Simulation summary

ScIn$_{6}$GaN$_{8}$ [C2/m, monoclinic], neutral N interstitial, 32-atom cell
functional: r2SCAN meta-GGA
calculated maximum bandgap in the neighbourhood of the Fermi energy: 0.360 eV
calculated HOMO-LUMO energy gap ΔE$_{HL}$: 0.360 eV

InAgCu$_{6}$Ni$_{4}$Sn$_{4}$ [C2/m, monoclinic]
functional: DFT (PBEsol)
DOS near E$_{F}$ (about ±0.4 eV): 0.349 states/eV per atom

TiMo2NbC4 [C2/m], (010) surface, 4.6 Å film
functional: r2SCAN meta-GGA
work function Φ: 4.10 eV

CaAgAuGeS$_{2}$Se$_{2}$ [C2, monoclinic]
functional: rSCAN
remark: doubtful: it includes the strain energy of another functional's geometry
alloy formation enthalpy from the C2 parent compounds CaAu$_{2}$GeS$_{2}$Se$_{2}$ and CaAg$_{2}$GeS$_{2}$Se$_{2}$: 6.787 meV per atom

Ti$_{3}$Zn$_{2}$O [P4$_{1}$32, cubic], Al incorporated on the Zn sublattice, 1 in 8
functional: HSE06 hybrid DFT
substitutional energy: -0.76 eV

VPd2Ag [P4/mmm], Pt substituting for Pd, 1 in 16
functional: PET-OMat-S (machine-learned potential)
substitutional energy: -0.44 eV

SrCaSi4 [I-4m2], (100) surface, 8.6 Å film
functional: r2SCAN meta-GGA
DOS near E$_{F}$ (about ±0.2 eV): 0.326 states/eV per atom

Y$_{2}$FeC$_{2}$ [C2/m, monoclinic]
functional: DFT (PBEsol)
compression modulus: 117 GPa